Calculated properties

Formula; Symmetry; System; Theory; Result
MnP-type PdSi; Pnma, No. 62; -; DFT (PBEsol); "G-modulus 66 GPa; modulus of elasticity in tension 175 GPa"
Mn2B3; Cmcm; -; r2SCAN+rVV10; ΔEf -0.38 eV/atom
NiAs-type VP; P63/mmc, No. 194; (10-11) surface; r2SCAN+rVV10; E_surf 2.39 J/m²
Ti2MoIr; Fm-3m; (110) surface; DFT (LDA); electron work function 4.69 eV